DFT results

r2SCAN gives a threefold-coordinated As with a dangling bond, bonded to one As, one Ga and one In, near the interface of Al$_{2}$O$_{3}$ on the As-terminated In$_{0.5}$Ga$_{0.5}$As(001) surface (1.3 Å into the In0.5Ga0.5As from interface 1, the upper As-terminated (001) face of In0.5Ga0.5As against Al2O3, total charge 0, reaction: As-H + HCl → As-Cl + H2) (remark: one path at one site in one model; not checked against measurements) an energy of the separated products relative to the separated reactants of 0.01 eV.